First-principles data

Q: What does GGA-PBE give for ScTi3B4N2 (space group R-3m, rhombohedral)?
A: The shear modulus is 218.5 GPa and the modulus of elasticity in tension is 506 GPa.

Task: estimate the r²SCAN result for Lu2CI (space group P6_3/mmc, hexagonal).
Answer: shear modulus 58 GPa and modulus of elasticity in tension 140 GPa

Q: What does r2SCAN+rVV10 give for RbCuSb2Te4 (space group Cmcm, orthorhombic)?
A: The shear modulus is 13.7 GPa and the modulus of elasticity in tension is 36.3 GPa.

Task: estimate the r2SCAN+rVV10 result for wurtz-kesterite Ag2CdSnS4.
Answer: shear modulus 13 GPa and modulus of elasticity in tension 35 GPa

Task: estimate the r²SCAN result for elpasolite Cs2NaScF6.
Answer: shear modulus 21.6 GPa and modulus of elasticity in tension 55 GPa

Task: estimate the r²SCAN result for LiWS2 (space group P-1).
Answer: shear modulus 57.8 GPa and modulus of elasticity in tension 143 GPa

Q: What does r²SCAN give for Sc3CoC4 (space group Immm, orthorhombic)?
A: The shear modulus is 131.9 GPa and the modulus of elasticity in tension is 322 GPa.

Q: What does r2SCAN+rVV10 give for CsAsO3 (space group Pbcm)?
A: The shear modulus is 17 GPa and the modulus of elasticity in tension is 44 GPa.

Task: estimate the r²SCAN result for HfAuAl (space group P4122) (no spin).
Answer: shear modulus 80 GPa and modulus of elasticity in tension 204 GPa

Q: What does r2SCAN+rVV10 give for Ba(N3)2 (space group P2_1/m, monoclinic)?
A: The shear modulus is 12 GPa and the modulus of elasticity in tension is 32 GPa.

Task: estimate the GGA-PBE result for TmNi2B2C (space group I4/mmm).
Answer: shear modulus 75.3 GPa and modulus of elasticity in tension 200 GPa

Task: estimate the r2SCAN+rVV10 result for La3BiO4Cl4 (space group Amm2, orthorhombic).
Answer: shear modulus 39 GPa and modulus of elasticity in tension 100 GPa

Task: estimate the r²SCAN result for K2CmF6 (space group Immm, orthorhombic).
Answer: shear modulus 20 GPa and modulus of elasticity in tension 52 GPa

Task: estimate the r2SCAN+U result for Na2VIO7 (space group P-1).
Answer: shear modulus 19 GPa and modulus of elasticity in tension 50 GPa

Task: estimate the r2SCAN+rVV10 result for Rb2SrMgBi2 (space group Pmc2_1, orthorhombic).
Answer: shear modulus 14 GPa and modulus of elasticity in tension 34 GPa

Task: estimate the r²SCAN result for K2HgIn2O5 (space group P-1, triclinic).
Answer: shear modulus 30 GPa and modulus of elasticity in tension 78 GPa

Task: estimate the r²SCAN result for Mg2ScO2(BO3) (space group Cm, monoclinic).
Answer: shear modulus 87 GPa and modulus of elasticity in tension 221 GPa

Task: estimate the r²SCAN result for half-Heusler MgPtSn.
Answer: shear modulus 36 GPa and modulus of elasticity in tension 96 GPa

Task: estimate the r²SCAN result for OsReO6 (space group Fm-3m, cubic).
Answer: shear modulus 133.1 GPa and modulus of elasticity in tension 341 GPa

Q: What does GGA-PBE give for GdNiZn (space group Pnma, orthorhombic)?
A: The shear modulus is 26.6 GPa and the modulus of elasticity in tension is 72 GPa.

Q: What does GGA-PBE give for NiAsSe (space group P2_13, cubic)?
A: The shear modulus is 54 GPa and the modulus of elasticity in tension is 138 GPa.

Q: What does r²SCAN give for YScGe (space group I4/mmm, tetragonal)?
A: The shear modulus is 54 GPa and the modulus of elasticity in tension is 132 GPa.

Q: What does r2SCAN+rVV10 give for K4CdP2 (space group R-3m, rhombohedral)?
A: The shear modulus is 9 GPa and the modulus of elasticity in tension is 23 GPa.

Task: estimate the r2SCAN+rVV10 result for ordered InTe0.5S0.5 (space group Pmmn, orthorhombic).
Answer: shear modulus 13 GPa and modulus of elasticity in tension 32 GPa